Computed values

We ran r²SCAN on trigonal Ba₃Mg₂Au₄In₂ (#164) and found that its real part ε1 of the complex permittivity for 633 nm light is -8.0 and its imaginary part of the relative permittivity at 633 nm is 14.

When trigonal La₃YAl₈ (#156) is calculated with r²SCAN, the real part ε1 of the complex permittivity for 633 nm light is -2.3 and the imaginary part of the relative permittivity at 633 nm is 31.

We ran r²SCAN on B82-Zr2Al (P63/mmc) and found that its real part ε1 of the complex permittivity for 633 nm light is 7.4 and its imaginary part of the relative permittivity at 633 nm is 22.

We ran r²SCAN on Pd4Pt5Ga4 (I4/m) and found that its real part ε1 of the complex permittivity for 633 nm light is -5.7 and its imaginary part of the relative permittivity at 633 nm is 20.

When Ti2NbPtN (P4/mmm) is calculated with r²SCAN, the real part ε1 of the complex permittivity for 633 nm light is 0.64 and the imaginary part of the relative permittivity at 633 nm is 24.

We ran r²SCAN on Sc3Cu3Ga8 (Immm) and found that its real part ε1 of the complex permittivity for 633 nm light is 3.8 and its imaginary part of the relative permittivity at 633 nm is 30.

We ran r²SCAN on orthorhombic YSc₄S₅ (#71) and found that its real part ε1 of the complex permittivity for 633 nm light is -6.0 and its imaginary part of the relative permittivity at 633 nm is 2.1.

We ran r²SCAN on orthorhombic YZr (#63) and found that its real part ε1 of the complex permittivity for 633 nm light is -1.7 and its imaginary part of the relative permittivity at 633 nm is 29.